PET-MAD-S 1.6 (machine-learned potential) predicts that HfZrSe4 in P21/c has a formation enthalpy of -1.44 eV/atom.
DFT-r2SCAN predicts that Hf5ZrN6 in P2/m has a formation enthalpy of -1.99 eV/atom.